Computed values

compound & case & theory & Wiberg bond order from Ta to the ligand's alcohol O & Wiberg bond index (WBI) for Ta–O(carboxyl) & Wiberg bond index (WBI) between Ta and the hydroxo ligand & WBI for the Ta–O$_{water}$ bond \\
\hline
[Ta(C$_6$H$_6$O$_7$)(OH)$_3$(H$_2$O)](aq) & distorted octahedral, singlet, ligand bound by 1 alcohol O and 1 carboxyl O, protonated at carboxyl O ×2; ligand, in any protonation state: citrate & ωB97M-V/SMD//B3LYP-D4 with no outer waters & 0.71 & 0.49 & 0.96 & 0.32 \\